Calculated properties

We ran r2SCAN+rVV10 on InZr3Te6 [P21/m] and found that its mean Bader charge (In) is 0.60 e, its mean Bader charge (Zr) is 1.70 e and its mean Bader charge (Te) is -0.95 e.

We ran r2SCAN+rVV10 on CaYbAsBr [R3m] and found that its mean Bader charge (Ca) is 1.44 e, its mean Bader charge (Yb) is 1.44 e, its mean Bader charge (As) is -1.97 e and its mean Bader charge (Br) is -0.90 e.

We ran r2SCAN+rVV10 on YAlTe2 [Pm] and found that its mean Bader charge (Y) is 1.71 e, its mean Bader charge (Al) is 0.86 e and its mean Bader charge (Te) is -1.28 e.

We ran DFT (r2SCAN) on Ti5MoZn2 [I4/mmm] and found that its mean Bader charge (Ti) is 0.87 e, its mean Bader charge (Mo) is -2.02 e and its mean Bader charge (Zn) is -1.16 e.

When Zr4GeP [P4/mcc] is calculated with DFT (r2SCAN), the mean Bader charge (Zr) is 0.80 e, the mean Bader charge (Ge) is -1.56 e and the mean Bader charge (P) is -1.65 e.

We ran DFT (r2SCAN) on Cu6Zn5Ga [Cmmm] and found that its mean Bader charge (Cu) is -0.18 e, its mean Bader charge (Zn) is 0.18 e and its mean Bader charge (Ga) is 0.14 e.

We ran DFT (r2SCAN) on Y5IrAg4 [P4/mmm] and found that its mean Bader charge (Y) is 1.62 e, its mean Bader charge (Ir) is -2.05 e and its mean Bader charge (Ag) is -1.51 e.

When Ag2Cu2O3 [I41/amd] is calculated with DFT (r2SCAN), the mean Bader charge (Ag) is 0.50 e, the mean Bader charge (Cu) is 1.10 e and the mean Bader charge (O) is -1.06 e.

When HfMnGe [I4/mmm] is calculated with DFT (r2SCAN), the mean Bader charge (Hf) is 1.42 e, the mean Bader charge (Mn) is 0.22 e and the mean Bader charge (Ge) is -1.64 e.

We ran DFT (r2SCAN) on Ba2Zn2Si3 [Cmcm] and found that its mean Bader charge (Ba) is 1.15 e, its mean Bader charge (Zn) is 0.03 e and its mean Bader charge (Si) is -0.79 e.

When CsAs2Te [P21/m] is calculated with r2SCAN+rVV10, the mean Bader charge (Cs) is 0.76 e, the mean Bader charge (As) is -0.07 e and the mean Bader charge (Te) is -0.62 e.

We ran DFT (r2SCAN) on Ba2SrZn6 [P6/mmm] and found that its mean Bader charge (Ba) is 1.16 e, its mean Bader charge (Sr) is 1.35 e and its mean Bader charge (Zn) is -0.61 e.